Computed values

EAM (force field) predicts that WCoNi2 (space group I4/mmm, no. 139) has a mean atomic volume of 11.9 A^3/atom.
r2SCAN+D3(BJ)-ATM gives NaH3O2 (space group Pbca, no. 61) an average electron effective mass of 0.50 mₑ.
HISS predicts that the SrNiF4(010) surface (space group Cmc21, no. 36) (21.5 Å film) (remark: not the ground state) has a magnetization M of 0.33 Bohr magnetons per atom.
GGA-PBEsol predicts that SrNiSi (space group P213) has a mean atomic volume of 20.2 A^3/atom.
HSE gives the Sc4BBi2(001) surface (space group I4/mmm, no. 139) (7.5 Å film) a DOS within ~0.2 eV of E_F of 0.679 states/eV per atom.
DFT-LDA gives the Cs2TaI6(111) surface (space group Fm-3m, no. 225) (19.7 Å film) a vacuum work function of 4.11 eV.
r2SCAN-L gives Ca3LaAl8 (space group R3m, no. 160) a DOS within ~0.4 eV of E_F of 0.513 states/eV per atom.
r2SCAN+rVV10 predicts that Fe substituting for Ir in IrP2 (space group P21/c) (1 in 12) has a calculated largest E_g near the Fermi energy of 0.755 eV and a calculated energy gap between occupied and unoccupied states of 0.000 eV. In the lab, undoped IrP2 (arsenopyrite, P21/c) shows an optical gap of 1.0 eV (powder, 295 K, approximate, diffuse reflectance).
r2SCAN+SOC gives a neutral Ge vacancy defect in Sr2SnGe2 (space group P4/mbm, no. 127) (30-atom cell) a DOS within ~0.4 eV of E_F of 0.403 states/eV per atom.
GGA-PBEsol predicts that a neutral Rh antisite on the Mg site in Mg3RhPd2Ga3 (space group P-62m, no. 189) (27-atom cell) has a DOS within ~0.4 eV of E_F of 0.397 states/eV per atom.
GGA-PBEsol gives SnGe3 (space group Pmm2, no. 25) a mean atomic volume of 25.6 A^3/atom.
BEEF-vdW gives a neutral Pd vacancy defect (site 1 of 4) in Pd13Tl9 (space group P-3m1, no. 164) (44-atom cell, Tl-rich) (remark: doubtful: it includes the strain energy of another functional's geometry) a ΔE_f of 0.66 eV.
HSE gives K substituting for Sr in Sr2CaPd4In3 (space group C222) (1 in 6) a DOS within ~0.4 eV of E_F of 0.432 states/eV per atom.
r²SCAN predicts that NpPd3 (space group Pm-3m, no. 221) has a DOS within ~0.4 eV of E_F of 0.889 states/eV per atom and a largest atomic spin magnetic moment of 3.622 μ_B. Experimentally, it has an ordered moment of 2 μB (cubic, for Np, sublattice magnetization, constant up to 45 K).
GGA-PBEsol gives K2SBr6 (space group Fm-3m, no. 225) an average electron effective mass of 0.29 mₑ.
GGA-PBEsol predicts that Cu substituting for Ga in zinc-blende GaSb (space group F-43m) (1 in 16) (remark: doubtful: it includes the strain energy of another functional's geometry) has an energy of substitution of 1.01 eV.
r²SCAN predicts that a (100)-oriented slab of Ti2In5 (about 10 Å thick) (remark: doubtful: the cells may be in different spin or electronic states, so their differences needn't come from the stated change) has a vacuum work function of 3.88 eV.
r²SCAN gives Cs2GeI4 (space group I4/mmm) an average electron effective mass of 0.16 mₑ.
HSE predicts that a substitutional Al impurity at the Sn site (site 1 of 3) in Ba2CuZn3Sn4 (space group C222, no. 21) (1 in 12) (remark: doubtful) has a DOS within ~0.4 eV of E_F of 0.278 states/eV per atom.
r²SCAN gives the (110) surface of Mn2FeAl3 (space group P4/mmm) (8.0 Å film) (remark: doubtful) a vacuum work function of 4.70 eV.
HSE03 predicts that a substitutional Cd impurity at the Si site (site 3 of 4) in 8H-SiC (3.12% Cd) has a calculated largest E_g near the Fermi energy of 0.926 eV and a calculated energy gap between occupied and unoccupied states of 0.000 eV. As measured, undoped SiC (8H, P63mc) has a band gap of 2.86 eV (indirect, exciton gap).
r²SCAN predicts that the Mg2La3In(110) surface (space group P4/mmm, no. 123) (11.0 Å film) has a mean nearest-neighbour distance of 3.345 Å, a geometric slab thickness excluding atomic radii of 8.357 Å and a shortest interatomic distance of 3.305 Å.
SCAN predicts that a substitutional Se impurity at the Cl site in Na3InCl6 (space group R-3, no. 148) (1 in 18) (remark: doubtful: it includes the strain energy of another functional's geometry) has an energy of substitution of 2.87 eV.
GGA-PBEsol predicts that a substitutional Ag impurity at the Pd site in PdSe2 (space group Pbca, no. 61) (1 in 8) has a calculated energy gap between occupied and unoccupied states of 0.000 eV.